Calculated properties

With r²SCAN, we obtain for BiMgBaF (space group P4/nmm) (biaxially strained by +2% in the (001) plane, cell otherwise fixed) a mean nearest-neighbour distance of 2.846 Å, a d_min(F–first shell) of 2.714 Å and a maximum first-shell F–neighbour separation r_max of 2.714 Å.

With HSE06, we obtain for SnPb₃Se₃Te (space group R3m) (biaxially strained by -2% in the (0001) plane) a computed band gap of 0.55 eV.